Calculated properties

orthorhombic MoCo2 in Immm, (001) biaxial strain, ε_∥ = +3%, ε_⊥ = 0; PBEsol+DMFT; calculated band gap: 0.0 eV